Calculated properties

Compound & Case & Functional & Remark & Oxygen-17 quadrupolar coupling C_Q [MHz] \\
\hline
low-density amorphous structure of InGaZnO4 at 4.75 grams per cubic centimetre & O atom (bonded to 1 In and 2 Ga; 2.78 Å from the defect) at interstitial H (charge -1; as H on metal; nearest metals Ga at 1.5 Å and In at 3.3 Å) & LAK on r²SCAN geometries & such values missed their lab check; a learned potential made the glass; usually not the lowest form at this charge & 4.82 \\